First-principles data

At the ωB97M-V//ωB97X-D3(BJ) level, the gas-phase dissociation AlMe3(py)⁺ → AlMe3 + pyridine⁺ (py: pyridine) (remark: not checked against measurements) shows a dissociation energy (T = 0 K) of 2.64 eV.
At the ωB97M-V//ωB97X-D3(BJ) level, the gas-phase dissociation Ru(allyl)Cl(CO)⁺ → Ru(allyl)(CO)⁺ + Cl (remark: not checked against measurements) shows a dissociation energy (T = 0 K) of 2.66 eV.
At the ωB97M-V//ωB97X-D3(BJ) level, the gas-phase unimolecular decomposition of the MoClI cation to MoCl + I⁺ (remark: not checked against measurements; includes a large, rough spin-orbit shift) shows a dissociation energy (T = 0 K) of 4.39 eV.
According to ωB97M-V//ωB97X-D3(BJ), the gas-phase dissociation Ti(NH2)(NMe2)⁻ → Ti(NMe2)⁻ + NH2 (remark: not checked against measurements) has a dissociation energy (T = 0 K) of 3.68 eV.
According to ωB97M-V//ωB97X-D3(BJ), the H⁻ + TiO dissociation channel of isolated Ti(O)H⁻ (remark: not checked against measurements) has a dissociation energy (T = 0 K) of 2.95 eV.
According to ωB97M-V//ωB97X-D3(BJ), the gas-phase dissociation Zr(NEt2)⁺ (rearranged) → Zr⁺ + NEt2 (remark: not checked against measurements; an atom's spin-orbit lowering may be too small) has a dissociation energy (T = 0 K) of 4.36 eV.
At the ωB97M-V//ωB97X-D3(BJ) level, the gas-phase dissociation Al(NMe2)2⁺ → Al(NMe2)⁺ + NMe2 (remark: not checked against measurements; unsure, as CCSD(T) disagrees) shows a dissociation energy (T = 0 K) of 3.36 eV.
At the ωB97M-V//ωB97X-D3(BJ) level, gas-phase cleavage of the parent ion AsClBr⁺ into the fragment ion AsCl⁺ and atomic Br (remark: not checked against measurements) shows a dissociation energy (T = 0 K) of 2.91 eV.
According to ωB97M-V//ωB97X-D3(BJ), the gas-phase dissociation GeCl2(OiPr)⁻ → GeCl2⁻ + OiPr (remark: not checked against measurements) has a dissociation energy (T = 0 K) of 3.87 eV.
At the ωB97M-V//ωB97X-D3(BJ) level, the gas-phase dissociation GeMe2(vinyl)⁺ → GeMe2 + C2H3⁺ (remark: not checked against measurements; a structure keeps a stray imaginary mode) shows a dissociation energy (T = 0 K) of 4.68 eV.
At the ωB97M-V//ωB97X-D3(BJ) level, the I⁻ + IrI2 dissociation channel of isolated IrI3⁻ (remark: not checked against measurements; a ground state's spin is unsure) shows a dissociation energy (T = 0 K) of 2.08 eV.
According to ωB97M-V//ωB97X-D3(BJ), the gas-phase dissociation Si(GeH3)(OMe)3⁻ → Si(GeH3)(OMe)2 + OCH3⁻ (remark: not checked against measurements; the ion is at best metastable) has a dissociation energy (T = 0 K) of 3.01 eV.